First-principles data

Calculations on the reaction of the HF2⁻ anion with Sn(OH)3–OSn(OH)3 (model compound for SnO2) that cleaves the Sn–O linkage in water (plus 6 explicit H2O, etchant conc. 1 M, route beginning with attachment of the incoming group to the metal) with ωB97M-V/SMD//B3LYP-D4 (remark: this method missed its lab check; no saddle was found, so a constrained structure stands in for it; includes the metal's uptake of water; the metal may hold too few waters; forms with a further bridge, which can be much lower, were left out) yield an electronic energy of the fourth transition state relative to the separated reactants (Sn-O breaks) of -187.9 kJ/mol.

Calculations on the aqueous cleavage of the Zr-O bond of Zr(OH)3-OZr(OH)3 (a cluster model of ZrO2) by HF (6 further explicit waters, etchant at 1 mol/L, a path on which the metal first binds the new group) with ωB97M-V/SMD//B3LYP-D4 (remark: this method missed its lab check; the vibrations don't confirm a saddle; includes the metal's uptake of water; the metal may hold too few waters; forms with a further bridge, which can be much lower, were left out) yield an electronic energy of the fourth transition state relative to the separated reactants (Zr-O breaks) of -178.8 kJ/mol.

With ωB97M-V/SMD//B3LYP-D4, we obtain for the aqueous cleavage of the Si-N bond of Si(NH2)2(OH)-NHSiH3 (a cluster model of silicon nitride) by HF with acetic acid (3 further explicit waters, etchant at 1 mol/L, its parts already together, associative path) (remark: this method missed its lab check) an electronic energy of the fourth transition state relative to the separated reactants (H transfer) of -142.2 kJ/mol, an electronic energy of the fourth intermediate relative to the separated reactants (adduct) of -149.6 kJ/mol, an electronic energy of the fifth transition state relative to the separated reactants (2 H transfers) of -119.3 kJ/mol, an electronic energy of the fifth intermediate relative to the separated reactants (adduct) of -180.3 kJ/mol and an electronic energy of the sixth transition state relative to the separated reactants (Si-N breaks) of -159.1 kJ/mol.

Calculations on HF2⁻-induced Si–Si cleavage of Si(SiH3)F2-SiH3 in water (cluster model for Si) (6 additional explicit water molecules, 1 M etchant, associative mechanism) with ωB97M-V/SMD//B3LYP-D4 (remark: this method missed its lab check) yield an electronic energy of the fourth transition state relative to the separated reactants (2 H transfers) of -24.1 kJ/mol and an electronic energy of the product complex relative to the separated reactants of -183.6 kJ/mol.